First-principles data

1. barium calcium antimonide (BaCa₂Sb₂) (P-3m1): DFT-LDA heat of formation -1.09 eV/atom
2. niobium tungsten vanadium oxide (Nb₂WVO₈) (Cmm2), (0 1 0)-oriented surface, slab thickness = 10.2 Å: GGA-PBEsol (remark: not the ground state) γ_surf 1.03 J m-2
3. wilkmanite (trinickel tetraselenide): GGA-PBEsol DOS near EF (about ±0.4 eV) 0.594 states/eV per atom
4. RuPt (P-6m2), (11-20) surface, 8.2 Å film: GGA-PBEsol γ_surf 2.74 J m-2
5. CrSi2 (P6422), (0001) surface, 6.4 Å film: GGA-PBEsol (remark: doubtful: it includes the strain energy of another functional's geometry) γ_surf 2.16 J m-2
6. Sr2HfTiO6 (I4/m), (100) surface, 8.5 Å film: GGA-PBE ⟨dNN⟩ 2.057 angstrom, film thickness t from the outermost nuclear positions 7.721 angstrom, closest atom–atom distance 1.770 angstrom
7. In₃BN₄ (P-43m): PET-OMAD-S (machine-learned potential) volume 12.4 A^3/atom
8. AlAsN2O (Cc), (010) surface, 8.7 Å film: HSE06@PBE EA 3.73 eV
9. zinc oxide, thin (100)-oriented layer, ~11 Å thick, outermost Zn replaced by Mg: r2SCAN meta-GGA EA 3.45 eV
10. gallium aluminum arsenide (GaAl₂As₃) (Imm2), (1 0 0)-oriented surface, slab thickness = 8.1 Å: HSE06@PBE ionization energy 5.63 eV
11. Ti-Cu compound Ti₂Cu (I4/mmm): MACE-MPA-0 (machine-learned potential) volume 15.3 A^3/atom
12. W4Te5Se3, sheet: GGA-PBE (remark: doubtful) EA 3.35 eV
13. magnesium sulfide (P6₃mc), Cu replacing Mg (Cu_Mg) (site 1 of 2), 1 out of 16: GGA-PBEsol substitution energy 3.37 eV
14. CaMg2AsN (C2/m): DFT-LDA electron band mass 0.18 mₑ
15. NiCu3 (R-3m), (11-20) surface, 5.0 Å film: GGA-PBEsol γ_surf 2.15 J m-2
16. niobium molybdenum rhenium sulfide (NbMo₂ReS₈) (Pm), two-dimensional (2D) nanosheet, thickness of 2 layers: rev-vdW-DF2 theoretical band gap 0.69 eV
17. nickel molybdenum phosphide (NiMoP₂) (P6₃/mmc), neutral antisite Ni on the Mo sublattice (Ni_Mo), periodic cell with 32 atoms: GGA-PBEsol average displacement of first-nearest-neighbor atoms away from the defect site -0.054 angstrom, largest atomic shift in the host crystal 0.068 angstrom
18. C (Fmmm): PBE0 theoretical largest spacing between adjacent energy levels near the Fermi level 0.600 eV, theoretical E_LUMO − E_HOMO 0.600 eV; vs expt.: C (diamond, Fd-3m): band gap = 5.5 eV (298 K)
19. magnesium zinc oxide (MgZnO₂) (P3m1), (11-20)-oriented surface, slab thickness = 8.2 Å: DFT-LDA (remark: doubtful: it includes the strain energy of another functional's geometry) γ_surf 1.43 J m-2
20. zinc-blende AlAs (F-43m), (110) surface, 8.1 Å film: HSE06@PBE theoretical lowest direct band-gap energy E_dir 2.415 eV; vs expt.: bulk AlAs (F-43m): smallest direct gap = 3.1 eV
21. tin silicide (SnSi₃) (Pmn2₁), neutral Sn vacancy defect (Vac_Sn), Sn-rich environment, 32 atoms per supercell: GGA-PBEsol energy of formation 2.99 eV
22. hafnium titanium carbide (Hf₂TiC₃) (I4/mmm): GGA-PBEsol a 3.200 angstrom, unit cell dimension c 13.51 angstrom
23. 2H-tungsten ditelluride (P6₃/mmc), two-dimensional (2D) nanosheet, 1-layer-thick film: GGA-PBE theoretical lowest direct band-gap energy E_dir 1.147 eV
24. SiGe (Pmma), (001) surface, 11.2 Å film, hydrogen-capped: HSE06@PBE EA 3.38 eV